Calculated properties

Crystal & Symmetry & Case & Theory & Remark & Near-Fermi-level density of states (DOS, window half-width ≈ 0.2 eV) [states/eV per atom] \\
\hline
orthorhombic BaPb intermetallic & Cmcm & -1.6% (001) biaxial strain & GGA-PBE & doubtful & 0.404 \\